Computed values

[PET-OMat-S (machine-learned potential)] RuPtAgAl intermetallic [No. 216]: isotropic shear modulus μ (Hill approximation) = 44.48 GPa, Young's modulus (Voigt–Reuss–Hill average) = 123.1 GPa, stiffness matrix element C11 = 203.3 GPa, stiffness matrix element C12 = 162.7 GPa, stiffness matrix element C44 = 74.75 GPa, ν (Hill average) = 0.384
[Stillinger-Weber (force field)] 24R-ZnS, -1.5% equibiaxial strain in (112̄0): E(ε) − E(0) = 2.934 meV per atom, average in-plane stress (σxx + σyy)/2 (tensile > 0) = -1.693 GPa
[PET-OMAD-S (machine-learned potential)] Pt2Pd2GeSi3 [Pm], -2% biaxial strain in the (001) plane: atomic volume = 14.8 Å3/atom
[DFT-PBEsol] ordered Ga₀.₆Al₀.₄As₀.₈Sb₀.₂ [No. 160], +0.8% equibiaxial strain in (0001): atomic volume = 24.2 Å3/atom
[PET-OMat-S+D3(BJ) (machine-learned potential)] Cu₂ZnGeSe₄ [No. 82], -1.5% equibiaxial strain in (001): E(ε) − E(0) = 2.256 meV per atom, average in-plane stress (σxx + σyy)/2 (tensile > 0) = -1.128 GPa
[MACE-MPA-0 (machine-learned potential)] GaAlSb2 [P-4m2]: atomic volume = 29.8 Å3/atom
[PBE+D3(BJ)] TiReS4 [P-6m2]: total magnetic moment per atom = 0.10 μ_B/atom
[PW91] rock-salt ZrN: formation energy from the elements = -1.79 eV per atom [expt.: formation enthalpy = -87 kcal/mol, or -1.89 eV/atom (298 K)]
[DFT-PBEsol] TaNbAsP [Imm2], -1.5% biaxial strain in the (010) plane: calculated energy gap = 0.00 eV
[DFT-PBEsol] magnesium cadmium mercury sulfide (MgCdHgS₃) [No. 156]: formation energy from the elements = -0.73 eV per atom
[PET-OMat-S (machine-learned potential)] lead manganese iron oxide (Pb₂MnFeO₆) [No. 123]: atomic volume = 12.0 Å3/atom
[DFT-PBEsol] lanthanum lutetium aluminum oxide (LaLuAl₂O₆) [No. 121]: hole eff. mass (directional harmonic avg.) = 1.047 mₑ